DFT results

Compound	Space group	System	Functional	Remark	Result
In4As3N	P-43m	-	PET-MAD-S 1.6 (machine-learned potential)	doubtful: differences from other cells or methods may come from unequal k-meshes, smearings or other settings	compression modulus 69 GPa
Al$_2$TiHf$_3$C$_2$	P3m1	+1.5% biaxial strain in the (10-10) plane, other dimensions held	PET-MAD-S 1.6 (machine-learned potential)	-	energy relative to the unstrained structure 7.151 meV/atom; direction-averaged in-plane stress σ$_{ip}$ (positive for tension) 4.693 GPa
Ag$_2$Gd$_2$Ge$_3$	P2$_1$/m	-	PBE+U	-	magnetic moment per atom 0.00 Bohr magnetons per atom
rutile IrO$_2$	-	+1% uniaxial strain along [001]	SCAN	-	electronic density of states near the Fermi level (within about 0.2 eV) 0.469 states/eV per atom; energy relative to the unstrained structure 1.854 meV/atom; uniaxial stress (tension positive) 5.499 GPa